Simulation summary

Within transition-state theory on optB88-vdW//r2SCAN+rVV10, the reaction [C4H9S]* + Ru(acac)2(CO)2 → [C4H9S]Ru(acac)2(CO)* + CO (Ru(acac)2(CO)2 = bis(acetylacetonato)dicarbonylruthenium) at a full inhibitor layer of butanethiol (bound by BuSH → C4H9S* + ½ H2; 5.6 per nm²), less one molecule per cell, on TiN(100) (clean surface) (1.78 nm² cell, gas at 10 Pa) (remark: not checked against measurements; a higher saddle may lie on the way; a structure isn't fully relaxed; from a constrained structure, not a true saddle; its electronic state is in doubt; the products lie above the transition state; the reference layer relaxed to a lower form; with estimated vibrations) is found to have an Ea(from adsorbed state, 250 °C) in the Arrhenius rate law of 3.03 eV and a log10 k_fwd (k_fwd in s⁻¹, adsorbed reactant) at 250 °C of -19.5.